Within r²SCAN ΔSCF on r²SCAN+rVV10 geometries, a C atom (in C2H3O2; bonded to 3 H and C) of reacted acetic acid (split into C2H3O2 (on Hf) and H (on O)) on hydroxylated monoclinic HfO2(001), with 7.6 bridging OH per nm² (coverage 0.95 per nm²) (remark: its lab check passed, but had no case like this; other products may be lower) is found to have a core-level C 1s binding energy (from the vacuum level of the adsorbate-free surface, calibrated to one measured line) of 290.17 eV.

Within HSE06 ΔSCF on r²SCAN+rVV10 geometries, a C atom (in C5MoO5; bonded to O and Mo; C-O 1.15 Å, C-Mo 2.04 Å; one of 4 alike) of the adsorbed product of the step Mo(CO)6 → Mo(CO)5* + CO on (101) surface of α-cristobalite SiO2 with a single-silanol density of 4.9 nm⁻² (coverage 0.61 × 10¹⁴ cm⁻²) (remark: its lab check passed, but had no case like this; the product may have lower forms) is found to have a core-level C 1s binding energy (from the vacuum level of the adsorbate-free surface, calibrated to one measured line) of 292.66 eV.

A C atom (bonded to H and 2 C; one of 2 alike) of intact adsorbed aniline on bare Ru(0001) (coverage 0.99 per nm²) was studied in r²SCAN ΔSCF on r²SCAN+rVV10 geometries (remark: its lab check passed, but had no case like this), where its core-level C 1s binding energy (from the Fermi level, calibrated to one measured line) equals 284.65 eV.